La2C2N4ClF (Pm, No. 6) / PET-MAD-S 1.6 (machine-learned potential) / Debye temperature from elastic constants: 362.1 K
barium yttrium oxide (BaY2O4) (Cmcm, No. 63) / DFT-PBEsol / Debye temperature from elastic constants: 420.2 K
YScPd2 (Fm-3m) / DFT-PBEsol / Debye temperature from elastic constants: 251.8 K
Cd3ZnS3Te (R3m, No. 160) / vdW-DF / Debye temperature from elastic constants: 195.2 K
Ga3AsBi2 (Cmc21) / DFT-PBEsol / Debye temperature from elastic constants: 212.3 K
PbBi2HfO6 (R3, No. 146) / DFT-PBEsol / Debye temperature from elastic constants: 157.9 K
Sc8Si3C3 (C2, No. 5) / PET-OMat-S (machine-learned potential) / Debye temperature from elastic constants: 484.2 K
wurtzite gallium(III) nitride (P6_3mc, No. 186) / DFT-r2SCAN / Debye temperature from elastic constants: 631.1 K [experiment: Debye temperature 600 K (wurtzite)]
Ga3BN2P2 (P3m1) / DFT-PBEsol / Debye temperature from elastic constants: 553.0 K
BaB2HfO6 (R-3) / DFT-HSE06 / Debye temperature from elastic constants: 395.6 K
MgHgZn2Te4 (I-4, No. 82) / DFT-PBEsol / Debye temperature from elastic constants: 183.3 K
LiIn2PS2 (I-4m2, No. 119) / DFT-PBEsol / Debye temperature from elastic constants: 269.1 K
Ta7Cr (Cmmm, No. 65) / DFT-PBEsol / Debye temperature from elastic constants: 252.3 K
InGa3PSb3 (R3m, No. 160) / DFT-PBEsol / Debye temperature from elastic constants: 257.5 K
NiAs2 (C2/c) / DFT (LDA) / Debye temperature from elastic constants: 361.1 K
Cu5AgO2 (Cm, No. 8) / DFT-PBEsol / Debye temperature from elastic constants: 258.5 K
InGa2P2Sb (Imm2) / DFT-PBEsol / Debye temperature from elastic constants: 298.4 K
BaMgAg2V2O8 (P-3, No. 147) / HSE12s / Debye temperature from elastic constants: 369.0 K
Mg5ZnSe2Te4 (P3m1, No. 156) / DFT-PBEsol / Debye temperature from elastic constants: 203.4 K
AgInZrSe3 (P2_1/m, No. 11) / DFT-PBEsol / Debye temperature from elastic constants: 207.1 K
HfW3B4 (Pmm2, No. 25) / DFT-PBEsol / Debye temperature from elastic constants: 548.5 K
ZrCdCu (P-6m2, No. 187) / DFT-PBEsol / Debye temperature from elastic constants: 296.9 K
MgCd3SeTe3 (R3m, No. 160) / DFT-PBEsol / Debye temperature from elastic constants: 171.4 K
RbYTe2 (P-3m1, No. 164) / SG4 / Debye temperature from elastic constants: 181.9 K